First-principles data

* amorphous SiO2 with 4.1 OH per nm², etch step (*O)2Si(OH)2 + HF(g) → (*O)SiF(OH)2 + *OH (HF breaking the Si-O back bond), at a site where one Si atom starts bonded to O at 1.60, O at 1.63, O at 1.64, O at 1.64 Å, 1.45 nm² cell: ωB97M-V//r2SCAN+rVV10 (remark: r2SCAN+rVV10 missed its lab check on barriers; one patch of a glass that a learned potential made; one site of one small amorphous model; the surface is metastable, as it has a lower form) activation energy from the adsorbed state 1.15 eV, reverse activation energy 0.98 eV
* otherwise clean InP(111)A-2x2, reaction C2H5* → H* + C2H4(g) (β-hydride elimination; the group's β H atom goes to a surface P atom that is bonded to its site) at two bonded surface atoms (In-C2H5 and bare P), 1.80 nm² surface cell: rev-vdW-DF2//r2SCAN+rVV10 (remark: not checked against measurements; its electronic state is in doubt) activation energy 1.24 eV
* β-Si3N4(0001) with 6.0 OH and 6.0 NH per nm², etch step (*N)2(*NH)SiF + HF(g) → (*N)(*NH)SiF2 + *NH (HF breaking the Si-N back bond (to *N), with a neighbouring group of the surface as the proton's relay), 1.50 nm² cell: HSE06-D3(BJ)//r2SCAN+rVV10 with a ωB97M-V cluster correction (remark: r2SCAN+rVV10 missed its lab check on barriers; a higher saddle may lie on the way; a lower path may exist; the surface is metastable, as it has a lower form) activation energy from the adsorbed state 2.25 eV, saddle-point energy relative to the separated-reactant asymptote 1.71 eV, reverse activation energy 1.50 eV
* β-Ga2O3(010) (clean surface), etch step CH3F(g) → CH3 (on 1 O) + F (on 2 Ga), with the surface's Ga-O parted (CH3F breaking its C-F bond), 1.37 nm² surface cell: HSE06-D3(BJ)//r2SCAN+rVV10 (remark: not checked against measurements; the surface is metastable, as it has a lower form) activation energy from the adsorbed state 1.67 eV, saddle-point energy relative to the separated-reactant asymptote 0.92 eV, reverse activation energy 2.89 eV
* H-terminated Ge(110) (one H per surface Ge atom), etch step (*Ge)(*GeH)2GeH + NF2(g) → (*Ge)(*GeH)2Ge• + NHF2(g) (NF2• taking H), 1.36 nm² surface cell: HSE06-D3(BJ)//r2SCAN+rVV10 with a ωB97M-V cluster correction (remark: r2SCAN+rVV10 missed its lab check on barriers; semilocal DFT tends to lower or remove radicals' barriers) activation energy from the adsorbed state 0.50 eV, saddle-point energy relative to the separated-reactant asymptote 0.39 eV, activation energy of the reverse reaction starting from the adsorbed products 0.79 eV, overall activation barrier including desorption (largest uphill energy difference from any state to a later one) 0.50 eV
* GaAs (110) surface, OH:Ga = 1:1 and H:As = 1:1 in the top layer, OH on Ga and H on As, reaction O-H* + WF6 → O-WF5* + HF (first ligand exchange), 1.35 nm² surface cell: HSE06-D3(BJ)//r2SCAN+rVV10 (remark: r2SCAN+rVV10 missed its lab check on barriers) activation energy from the adsorbed state 0.99 eV, ΔETS with reactants at infinite separation as reference -0.09 eV, reverse reaction barrier relative to the adsorbed product state 1.61 eV, overall barrier height, largest energy difference between any state and a later, higher one, counting desorption 0.99 eV
* (10-14) surface of CoCl2, ligand transfer Cl* + CF3COOH → CF3COO* + HCl, which hands CF3COO to a top Co atom (originally bonded to 5 Cl), 1.49 nm² surface cell: RPBE//r2SCAN+rVV10 (remark: r2SCAN+rVV10 missed its lab check on barriers; a lower path may exist) activation energy from the adsorbed state 1.05 eV, saddle-point energy relative to the separated reactants 0.90 eV, activation energy of the reverse reaction, measured from the adsorbed products 0.14 eV, maximum energy climb along the path through desorption, from any state to a later one 1.05 eV
* (10-10) face of AlN with all outermost Al singly NH2-terminated and all outermost N singly H-terminated, reaction N-H* + Ti(NMe2)4 → N-Ti(NMe2)3* + HNMe2 (first ligand exchange), 0.93 nm² supercell: r2SCAN+rVV10 (remark: this method missed its lab check on barriers; other bonds change too) activation energy from the adsorbed state 0.56 eV, saddle-point energy relative to the reactant asymptote -0.34 eV, reverse activation energy from an intermediate 0.31 eV
* amorphous HfOF2, ligand transfer F* + Al(CH3)3 → CH3* + AlF(CH3)2, which hands CH3 to a top Hf atom (originally bonded to 6 F), 1.39 nm² surface cell: rev-vdW-DF2//r2SCAN+rVV10 (remark: r2SCAN+rVV10 missed its lab check on barriers; a higher saddle may lie on the way; one site of one small amorphous model; the barrier may be largely the molecule's release from another site) activation energy from the adsorbed state 0.50 eV, saddle-point energy relative to the separated reactants -0.63 eV, activation energy of the reverse reaction, measured from the adsorbed products 0.85 eV
* bare rutile TiO2(110), ligand transfer O* + MoF6 → O-MoF5* + F*, which hands F to a top Ti atom (originally bonded to 5 O), 1.15 nm² cell: rev-vdW-DF2//r2SCAN+rVV10 (remark: not checked against measurements; a barrierless path may exist; its electronic state is in doubt; sensitive to the slab's thickness) activation energy from the adsorbed state 0.47 eV, highest overall barrier between any state and a later state on the energy profile 0.47 eV
* hydroxylated hexagonal La2O3(0001), with 10.0 OH per nm², reaction O-H* + O-Ta(NMe2)4* → (O)2Ta(NMe2)3* + HNMe2 (later ligand exchange; following O-H* + Ta(NMe2)5 → O-Ta(NMe2)4* + HNMe2; the grafted Ta is bonded to one O of the surface), 1.20 nm² cell: RPBE//r2SCAN+rVV10 (remark: r2SCAN+rVV10 missed its lab check on barriers) activation energy 0.54 eV, E_rev‡, largest minimum-to-saddle rise 0.41 eV
* otherwise H-covered Si(110), reaction CH3* + H* → CH4(g) (recombinative desorption) at two top atoms that face each other across a trough (Si-CH3 and Ge-H), 1.25 nm² cell: HSE06-D3(BJ)//r2SCAN+rVV10 with a ωB97M-V cluster correction (remark: r2SCAN+rVV10 missed its lab check on barriers) activation barrier from the start of the path 3.07 eV
* Au(111) at zero adsorbate coverage, etch step SF6(g) → F (on 2 Au) + SF5 (on 2 Au), where the SF5 is held only through its F, with no bond from its S to the surface (SF6 breaking its S-F bond), 1.16 nm² surface cell: rev-vdW-DF2//r2SCAN+rVV10 (remark: not checked against measurements; a higher saddle may lie on the way; the saddle covers only a later part of the step; the saddle may be that of another motion) activation energy from the adsorbed state 0.40 eV, saddle-point energy relative to the separated reactants 0.23 eV, highest overall barrier between any state and a later state on the energy profile 0.40 eV
* surface-fluorinated monoclinic ZrO2(-111) (F coverage: 18.0 atoms/nm²), ligand transfer F* + SiBr4 → Br* + SiFBr3, which hands Br to a top Zr atom (originally bonded to 5 F and 3 O), 1.33 nm² surface cell: HSE06-D3(BJ)//r2SCAN+rVV10 (remark: r2SCAN+rVV10 missed its lab check on barriers; no saddle was found; the product has a lower form; the starting site has a lower form; the surface is metastable, as it has a lower form) activation energy from the adsorbed state 1.31 eV, maximum energy climb along the path through desorption, from any state to a later one 1.31 eV
* otherwise H-covered diamond(111), reaction SiH2(g) → SiH2* (addition to dangling bonds; the Si atom bridges the two sites) at two neighbouring top atoms (bare C and bare C), 0.88 nm² cell: rev-vdW-DF2//r2SCAN+rVV10 (remark: r2SCAN+rVV10 missed its lab check on barriers; a lower path may exist; a spin crossing wasn't calculated) activation energy from the adsorbed state 0.00 eV, reverse activation energy 1.46 eV
* bare Nb(110), etch step CHF3(g) → CHF (on 4 Nb) + 2 F (each on 3 Nb) (CHF3 breaking its C-F bond), 1.23 nm² cell: r2SCAN+rVV10 (remark: not checked against measurements) activation energy from the adsorbed state 0.61 eV, saddle-point energy relative to the separated reactants 0.40 eV, reverse activation energy 5.79 eV, highest overall barrier between any state and a later state on the energy profile 0.61 eV
* (10-14) surface of MgCl2, ligand transfer Cl* + Htfac → tfac* + HCl (tfac = trifluoroacetylacetonate), which hands tfac to a top Mg atom (originally bonded to 5 Cl), 1.56 nm² surface cell: ωB97M-V//r2SCAN+rVV10 (remark: r2SCAN+rVV10 missed its lab check on barriers; a higher saddle may lie on the way; a lower path may exist; the saddle may be that of another motion) activation energy from the adsorbed state 1.35 eV, saddle-point energy relative to the separated reactants 0.21 eV, activation energy of the reverse reaction, measured from the adsorbed products 0.09 eV
* otherwise clean Ge(001) 2×1 surface with one substitutional Ga atom dimerised with the first atom, reaction H* + H* → H2(g) (recombinative desorption) at neighbouring atoms of two dimers in one row (Ge-H and Ge-H), 2.56 nm² surface cell: rev-vdW-DF2//r2SCAN+rVV10 (remark: r2SCAN+rVV10 missed its lab check on barriers) activation energy 1.29 eV, reverse reaction barrier relative to the adsorbed product state 0.46 eV
* otherwise uncovered (10-10) surface of InN, reaction Ga(CH3)2* + H* → GaCH3* + CH4(g) (elimination from an adsorbed fragment; the group's CH3 leaves with the other site's H) at two bonded surface atoms (In-H and N-Ga(CH3)2), 1.61 nm² surface cell: RPBE//r2SCAN+rVV10 (remark: not checked against measurements; a carrier lies partly on the slab's underside; the surface rearranged as it relaxed) activation energy 1.63 eV, reverse reaction barrier relative to the adsorbed product state 1.92 eV
* otherwise uncovered (110) surface of GaSb, reaction Al(CH3)2* → AlCH3* + CH3* (decomposition of an adsorbed fragment; the group's CH3 moves to a surface Ga atom that is bonded to its site, and its Al atom bonds to a surface Ga atom that is bonded to its site) at two bonded surface atoms (Ga-CH3 and Sb-Al(CH3)2), 1.58 nm² surface cell: rev-vdW-DF2//r2SCAN+rVV10 (remark: r2SCAN+rVV10 missed its lab check on barriers; the surface rearranged as it relaxed) activation energy from the start of the reaction path 0.64 eV, reverse activation energy 0.11 eV
* β-ZrF4(100), ligand transfer F* + TiBr4 → Br* + TiFBr3, which hands Br to a top Zr atom (originally bonded to 6 F), 1.54 nm² cell: RPBE//r2SCAN+rVV10 (remark: r2SCAN+rVV10 missed its lab check on barriers; a higher saddle may lie on the way; the saddle may be that of another motion) activation energy from the adsorbed state 0.14 eV, saddle-point energy relative to the separated reactants 1.04 eV, activation energy of the reverse reaction, measured from the adsorbed products -0.07 eV
* GaN(0001), with NH2 on three in four of the top Ga atoms and NH3 on the rest, etch step *Ga + *NH2 + HCl(g) → *Ga-Cl + NH3(g) (HCl turning NH2 into NH3), 1.05 nm² cell: HSE06-D3(BJ)//r2SCAN+rVV10 (remark: not checked against measurements; a higher saddle may lie on the way; the polar slab has an unscreened field; the saddle covers only a later part of the step; the saddle may be that of another motion) activation energy from the initial state 1.21 eV, saddle-point energy relative to the separated reactants 0.28 eV
* Ta(110) with 3.3 F per nm² on its terrace, etch step *TaOF + *F → TaOF2(g) (the Ta is an adatom, and takes F from the terrace), 1.23 nm² cell: rev-vdW-DF2//r2SCAN+rVV10 (remark: not checked against measurements; its electronic state is in doubt) activation energy 0.88 eV, activation energy of the reverse reaction, measured from the adsorbed products 0.05 eV
* bare Rh(111), reaction SiCl4 → SiCl3* + Cl* (dissociative adsorption), 0.99 nm² cell: RPBE//r2SCAN+rVV10 (remark: r2SCAN+rVV10 missed its lab check on barriers; its electronic state is in doubt; r2SCAN+rVV10's magnetism here may be an artefact) activation energy from the adsorbed state 0.57 eV, ΔETS with reactants at infinite separation as reference 1.27 eV, reverse activation energy 1.82 eV, energetic span δE, max(Ej − Ei) with state j after state i 1.27 eV
* bare bixbyite Y2O3(111), etch step *OH + *OH → *O + H2O(g) (H2O forming from OH and a neighbouring OH; once the site has reacted with 2 HBr), 1.94 nm² cell: HSE06-D3(BJ)//r2SCAN+rVV10 (remark: not checked against measurements; the initial surface may have a lower form; the saddle may be that of another motion) activation energy 2.20 eV, activation energy of the reverse reaction starting from the adsorbed products 0.07 eV
* GaF3(01-12) at its fivefold site, ligand transfer F* + AlH(CH3)2 → H* + AlF(CH3)2, which hands H to a top Ga atom (originally bonded to 5 F), 2.01 nm² cell: ωB97M-V//r2SCAN+rVV10 (remark: r2SCAN+rVV10 missed its lab check on barriers; a barrierless path may exist; a higher saddle may lie on the way; a lower path may exist; the saddle covers only a later part of the step; the saddle may be that of another motion) activation energy from the initial state 0.01 eV, saddle-point energy relative to the separated reactants -2.78 eV, maximum energy climb along the path through desorption, from any state to a later one 2.62 eV
* amorphous GeSe2, reaction Se-Se + CH3OH → Se-OCH3 + H-Se of one molecule with one Se-Se bond, at one 2.38 Å bond picked for a low transition state, with the attacked Se bonded to 1 Ge and 1 Se, and the leaving Se to 1 Ge and 1 Se at an angle of 96° to the bond: rev-vdW-DF2 on r2SCAN+rVV10 geometries (remark: barely checked against measurements; a learned potential made the glass; probably about 0.2 eV too low, to judge by coupled cluster on molecules; a higher saddle may lie on the way) ETS − E(lowest state of the molecule beside the bond) 1.84 eV
* Si(111), with one H on each top Si atom, etch step (*Si)GeBr3 + HBr(g) → *SiH + GeBr4(g) (HBr breaking the last Ge-Si back bond), 1.15 nm² cell: HSE06-D3(BJ)//r2SCAN+rVV10 with a ωB97M-V cluster correction (remark: r2SCAN+rVV10 missed its lab check on barriers) activation energy from the adsorbed state 2.60 eV, saddle-point energy relative to the separated-reactant asymptote 2.34 eV, activation energy of the reverse reaction starting from the adsorbed products 2.58 eV, overall activation barrier including desorption (largest uphill energy difference from any state to a later one) 2.60 eV
* a-Na2Si2O5, reaction Na-O + NH3 → Na-NH2 + H-O of one molecule with one Na-O bond, at a single 2.2 Å bond chosen to give a low transition state and a low product, with the attacked Na bonded to 3 O and the departing O bonded to 1 Si and 2 Na at 87° and 145° to the bond: rev-vdW-DF2 on r2SCAN+rVV10 geometries (remark: barely checked against measurements; a learned potential made the glass; other bonds change too; probably about 0.2 eV too low, to judge by coupled cluster on molecules; the search is unsure in glasses with a metal) ETS − E(lowest state of the molecule beside the bond) 1.06 eV
* zinc-blende ZnS(110) surface at a H2S coverage of one per top Zn, with one third of the H2S present as SH + H, reaction S-H* + AlMe3 → S-AlMe2* + CH4 (first ligand exchange), 1.22 nm² surface cell: HSE06-D3(BJ)//r2SCAN+rVV10 (remark: r2SCAN+rVV10 missed its lab check on barriers; the reference surface relaxed to a lower form) activation energy from the adsorbed state 0.31 eV, ΔETS with reactants at infinite separation as reference -0.76 eV, reverse reaction barrier relative to the adsorbed product state 2.04 eV
* bare In0.5Ga0.5As(110), etch step CHF3(g) → CHF2 (on 1 As) + F (on 1 Ga) (CHF3 breaking its C-F bond), 1.46 nm² cell: r2SCAN+rVV10 (remark: not checked against measurements; the alloy is an ordered stand-in) activation energy from the adsorbed state 1.13 eV, saddle-point energy relative to the separated-reactant asymptote 0.82 eV, reverse activation energy 1.54 eV, overall barrier height (largest energy of any state relative to any preceding state) 1.13 eV
* bare C-type (bixbyite) In2O3(111), etch step Br2(g) → Br (on 1 O) + Br (on 2 In) (Br2 breaking its Br-Br bond), 1.78 nm² surface cell: r2SCAN+rVV10 (remark: not checked against measurements; a barrierless path may exist; a lower path may exist) activation energy from the adsorbed state 0.15 eV, saddle-point energy relative to the separated-reactant asymptote -0.73 eV, reverse activation energy 0.84 eV